Simulation summary

TASK predicts that a Na substitutional on Ga in Ga1 N1 (on 1 of 18 sublattice sites) has a cell spin magnetic moment of 2 μ_B and a largest single-site spin moment (m_max) of 0.324 μ_B.